Computed values

Cd<sub>7</sub>S<sub>4</sub>Se<sub>2</sub>Te in R3m, no. 160, S<sub>Se</sub><sup>0</sup> (site 2 of 2), 42-atom host supercell, chemical potentials taken from the elemental phases | r²SCAN+rVV10 (remark: doubtful: it includes the strain energy of another functional's geometry) | defect formation energy: -0.2 eV
CaIrSn, (100) film, about 11 Å thick (on the ordered crystal's own axes), with La for the outermost Ca | PBEsol | mean distance to the nearest neighbour: 2.741 Å | height between the outermost atoms: 9.366 Å | distance from a replaced site to the nearest atom of the rest of the film: 2.879 Å
SrZn<sub>2</sub>InGa(100) slab in I4mm, no. 107, film thickness 4.4 Å | PBEsol | work function: 3.5 eV
Ni<sub>2</sub>PtAgCu<sub>4</sub> in Pmm2, no. 25 | SevenNet-l3i5 (machine-learned potential) | volume: 13 Å³ per atom
Cs<sub>2</sub>ScTlI<sub>6</sub> in R-3, no. 148, Se<sub>I</sub>, substitution level 1/18 | HSE06 (remark: doubtful: it includes the strain energy of another functional's geometry) | substitution energy: 1.5 eV
Mg2Al3GaO8 in R-3m | r²SCAN | bulk modulus: 200 GPa
Hf<sub>2</sub>Sn<sub>3</sub>S<sub>4</sub>Se<sub>6</sub> in P3m1, no. 156 | TASK | computed widest gap near the Fermi level: 1.227 eV | computed gap between filled and empty levels: 1.227 eV
KFeMo<sub>2</sub>O<sub>8</sub>(10-10) slab in P-3m1, no. 164, film thickness 9.8 Å | PBEsol | electron affinity: 5.3 eV
MgSc<sub>4</sub>C<sub>2</sub>S(11-20) slab in P-6m2, no. 187, film thickness 5.0 Å | PBEsol | surface energy: 1.7 J/m²
HgSnS in P3m1, no. 156 | PBEsol (remark: doubtful: it relaxed to a cell whose proportions differ from the given one's by over 8%) | lowest optical phonon at the zone centre (negative if imaginary): 71.45 cm⁻¹
Pd4PtAg3 in Pm | PET-OMAD-S (machine-learned potential) | transverse speed of sound in a polycrystal: 2.029 km/s | elastic Debye temperature: 273.8 K
TiVCoAl in F-43m, no. 216 | LDA | net moment: 0.7 μB per atom
Ca<sub>3</sub>MgIn<sub>12</sub> in P4/mmm, no. 123 | HSE06 (remark: doubtful) | density of states within about 0.4 eV of the Fermi level: 0.418 states/eV per atom
ZrGe in Pnma, (001) surface, 13.4 Å film | r²SCAN | mean distance to the nearest neighbour: 2.719 Å | distance between the film's outermost nuclei: 11.93 Å | shortest distance between two atoms: 2.658 Å
Ba<sub>3</sub>SiO<sub>5</sub> (tribarium silicate) in I4/mcm, no. 140, Ni<sub>Si</sub>, substitution level 1/4 | HSE06 | computed widest gap near the Fermi level: 2.454 eV | computed gap between filled and empty levels: 1.135 eV | net spin moment of the cell: 4 μB | largest spin moment on one atom: 2.120 μB
V<sub>5</sub>RhPt<sub>4</sub>(101) slab in P4/mmm, no. 123, film thickness 10.6 Å | HSE06 (remark: doubtful: it includes the strain energy of another functional's geometry) | surface energy: 2.7 J/m²